Simulation summary

VHfAgO₅ (#15); r2SCAN; gap slope with pressure: -28.1 meV/GPa; calculated gap slope with log volume: 1.17 eV; hydrostatic bulk modulus: 41.9 GPa
Ru₃YBa₄O₁₂ (#8); r2SCAN; gap slope with pressure: -2.3 meV/GPa; calculated gap slope with log volume: 0.28 eV; calculated least direct gap slope with log volume: 0.29 eV; log moment slope with log volume: 0.71; hydrostatic bulk modulus: 119 GPa